Calculated properties

r²SCAN+SOC run on TaNb2W3 (space group P2/m) finished: volume per atom = 17 Å^3/atom